DFT results

Calculations on the reaction O-H* + Pd(acac)2 → O-Pd(acac)* + Hacac (first ligand exchange) on hydroxylated α-cristobalite SiO₂(101) (single silanols, 4.9 OH/nm²) (cell area 1.63 nm²) with r2SCAN+rVV10 yield a q_Hirshfeld(reacting Pd) at the TS of 0.55 e, an energy of the slab's highest occupied state with respect to vacuum after reaction and desorption of any gaseous byproduct of -5.65 eV, a vacuum-referenced LUMO level of the slab after the step and desorption of any gaseous product of -4.05 eV and a difference in surface-normal dipole per cell, reacted surface without any gaseous product minus the step's starting surface (positive towards the vacuum) of 0.76 e Å.